Simulation summary

When the (0001) surface of Ca2Ir3In in R-3m is calculated with r2SCAN, the WF is 3.12 eV.
We ran HSE06 on ZnBe3Te4 in P-43m and found that its calculated electronic band gap is 2.64 eV.
When TlCuSe4 in P212121 is calculated with r2SCAN+rVV10, the atomic volume is 24.7 A^3/atom.
When VNi₇O₈ in Fm3̄m, No. 225 is calculated with r2SCAN+U, the bulk modulus K is 209 GPa.
We ran r2SCAN+U on V₃B₂O₆ in Pnnm, No. 58 and found that its atomic volume is 9.9 A^3/atom.
When LiMg4MnTi18N24 in Immm is calculated with r2SCAN, the calculated electronic band gap is 0.00 eV.
We ran r2SCAN on Li8Hg2Sn in R-3m and found that its calculated electronic band gap is 0.00 eV.
We ran HSE06 on InCd₂CsTe₄ in P3₁21, No. 152 and found that its enthalpy of formation is -0.67 eV/atom.